Task: estimate the r²SCAN result for Hf$_{2}$Sb in Pnnm, #58.
Answer: net spin moment 0.0 μB per atom

Task: estimate the GGA-PBEsol result for Zr$_{8}$AgAl$_{2}$Pb$_{4}$N$_{4}$ in Pm, #6.
Answer: theoretical energy gap 0.0 eV

Q: What does r²SCAN give for Cu$_{3}$Fe$_{3}$Ga$_{2}$Se$_{8}$ in P$\bar{4}$, #81?
A: The density ρ is 5.37 g cm⁻³, the energy relative to competing phases is 48 meV per atom, the E$_{coh}$ is 3.67 eV atom⁻¹ and the DOS(E$_{F}$) is 0.44 per eV per atom.

Task: estimate the r2SCAN+rVV10 result for CrSiTeO$_{8}$ in P$\bar{1}$, #2.
Answer: bulk modulus B$_{0}$ 31 GPa

Task: estimate the HSE result for DyZnAsO in P6$_{3}$mc, #186.
Answer: density ρ 7.47 g cm⁻³ and energy relative to competing phases 128 meV per atom

Task: estimate the r²SCAN result for Y$_{24}$UMo$_{3}$O$_{48}$ in R$\bar{3}$, #148.
Answer: net spin moment 0.0 μB per atom

Task: estimate the r²SCAN result for Ni$_{3}$Ga$_{3}$Al in Ia$\bar{3}$d, #230.
Answer: theoretical energy gap 0.0 eV

Q: What does r²SCAN give for Ca$_{3}$Tm$_{2}$Ge$_{3}$O$_{12}$ garnet?
A: The volume per atom is 13 Å3/atom.

Task: estimate the an optimally tuned hybrid with spin-orbit coupling result for Zn$_{7}$AlOF$_{15}$ in Pmm2, #25.
Answer: theoretical energy gap 6.7 eV

Task: estimate the GGA-PBEsol result for Hf12N13 in R-3.
Answer: net spin moment 0.0 μB per atom

Q: What does r2SCAN+rVV10 give for wurtzite BeTe?
A: The energy of the next band above the CBM at the same k-point, relative to the CBM is 1.67 eV, the smallest separation ΔE$_{min}$ to the next band for near-edge hole states is 0.00 eV, the hole effective mass in the lightest direction is 0.52 m_e, the maximum eigenvalue of the hole effective-mass tensor is 0.84 m_e, the magnitude of the exchange splitting of the valence band edge is 0.00 eV and the splitting between the top two valence bands at the VBM is 0.00 eV.

Task: estimate the r²SCAN result for Fe$_{2}$CoNiSb$_{8}$ in P$\bar{1}$, #2.
Answer: bulk modulus B$_{0}$ 93 GPa

Task: estimate the r2SCAN+rVV10 result for Ga$_{7}$Al$_{7}$O$_{18}$ in R32, #155.
Answer: bulk modulus B$_{0}$ 124 GPa

Task: estimate the r²SCAN result for a neutral N vacancy in Li2Be8C3N2 in R-3m (remark: unsure).
Answer: ΔM$_{tot}$ per vacancy 0.00 μB

Task: estimate the r²SCAN result for a BeZnGe$_{2}$As$_{4}$(110) slab in P$\bar{4}$2c, #112.
Answer: surface energy γ 0.8 J m⁻²

Q: What does HSE give for Ca$_{3}$PbO$_{4}$ in I4/mmm, #139?
A: The theoretical direct band gap is 2.50 eV, the bandgap calculated with spin–orbit coupling (SOC) is 1.48 eV, the density ρ is 5.45 g cm⁻³ and the energy relative to competing phases is 99 meV per atom.

Q: What does r²SCAN give for an Al$_{2}$BN$_{3}$(110) slab in Cmc2$_{1}$, #36?
A: The surface energy γ is 1.8 J m⁻².

Q: What does r2SCAN+rVV10 give for YGaTe in P4/nmm, #129?
A: The bulk modulus B$_{0}$ is 60 GPa.

Task: estimate the r2SCAN+rVV10 result for Sr$_{2}$IrSi in R3m, #160.
Answer: average energy of a set of vacancies 1.42 eV

Q: What does r²SCAN give for SmTa26C27 in P-3m1?
A: The density ρ is 14.12 g cm⁻³, the energy relative to competing phases is 21 meV per atom and the DOS(E$_{F}$) is 0.29 per eV per atom.

Q: What does r²SCAN give for La$_{4}$Ni$_{3}$Ir in Pmm2, #25?
A: The density ρ is 8.31 g cm⁻³, the energy relative to competing phases is 22 meV per atom, the E$_{coh}$ is 5.01 eV atom⁻¹ and the DOS(E$_{F}$) is 0.71 per eV per atom.

Q: What does r²SCAN give for KTiW3Si8N16 in P63/mmc?
A: The E$_{f}$ is -1.2 eV atom⁻¹.

Q: What does r²SCAN give for GaAlN2 in I-42d?
A: The E$_{f}$ is -1.1 eV atom⁻¹.

Task: estimate the r²SCAN result for ScHf$_{5}$Pd$_{16}$Si$_{7}$ in Pmm2, #25.
Answer: net spin moment 0.0 μB per atom

Q: What does r2SCAN+rVV10 give for a Si$_{5}$C$_{5}$H$_{2}$(01$\bar{1}$1) slab in P3m1, #156 (remark: may be polar)?
A: The surface energy γ is 3.1 J m⁻².

Q: What does r²SCAN give for Ca$_{2}$La$_{2}$NiO$_{6}$(O$_{2}$) in P2$_{1}$/c, #14?
A: The density ρ is 5.42 g cm⁻³, the energy relative to competing phases is 30 meV per atom and the E$_{coh}$ is 5.68 eV atom⁻¹.

Q: What does r2SCAN+rVV10 give for Cs$_{4}$TaIn$_{5}$P$_{8}$ in I222, #23?
A: The density ρ is 4.70 g cm⁻³, the energy relative to competing phases is 41 meV per atom and the E$_{coh}$ is 3.47 eV atom⁻¹.

Q: What does r²SCAN give for LaNiIrAs2 in P4/nmm?
A: The volume per atom is 18 Å3/atom.

Q: What does r²SCAN give for an YCuF$_{4}$(112) slab in I4$_{1}$/a, #88?
A: The surface energy γ is 0.3 J m⁻².

Task: estimate the r2SCAN+U result for NiMnAl4O9 in Cc (remark: the magnetic order is undecided).
Answer: net spin moment 0.1 μB per atom

Task: estimate the r²SCAN result for a ZrRhAs(013) slab in Pnma, #62.
Answer: surface energy γ 1.8 J m⁻²

Q: What does r2SCAN+U give for Be2NiAl2GeO8 in Pmc21?
A: The shear modulus is 137 GPa and the Young's modulus (Y) is 341 GPa.